Calculated properties

Zn6SSe5 (space group #8) was studied in DFT (r2SCAN), where its mean bond length at the Zn site for 4-fold coordination equals 2.435 Å. Within DFT (r2SCAN), Zn2Mg2S3Se (space group #8) ((4,4) superlattice) is found to have a mean bond length at the Zn site for 4-fold coordination of 2.380 Å and a mean bond length at the Mg site for 4-fold coordination of 2.463 Å.